Calculated properties

At the GGA-PBE level, B<sub>4</sub>AlSbAs<sub>4</sub> (Cm) shows a shortest center-to-vertex distance in the B coordination polyhedron of 2.083 Å and a maximum first-shell B–neighbour separation r<sub>max</sub> of 2.304 Å.